Calculated properties

Aurivillius-phase SrBi2Ta2O9 [Cmc21], interstitial F by DD-RSH-CAM (remark: this charge state isn't settled) -> dNN(F–Ta) at q = -1 2.07 Å